At the rev-vdW-DF2 level, SnSi$_{3}$S$_{4}$Te$_{4}$ (P1) shows an effective mass of electrons of 1.11 m_0.
According to rev-vdW-DF2, an As dopant on a S site (As$_{\mathrm{S}}$) (site 2 of 2) in Sc$_{3}$InS$_{6}$ (R3) (with 16.7% arsenic) (remark: doubtful: the moment doesn't fit the electron count, so bands are partly filled on this k-mesh) has a net magnetic moment of the simulation cell (spin only) of 0.816 Bohr magnetons and a largest local spin magnetic moment μ$_{spin}$ of 0.252 Bohr magnetons.
At the mBEEF level, Ca4PdAg (P4/mcc) shows a density of states N(E) averaged over approximately E$_{F}$ ± 0.4 eV of 0.685 states/eV per atom.
At the HSE06 level, the (010) surface of IrGaAl4 (I41/amd) (6.3 Å film) (remark: doubtful: it includes the strain energy of another functional's geometry) shows a γ$_{surf}$ of 1.43 J/m².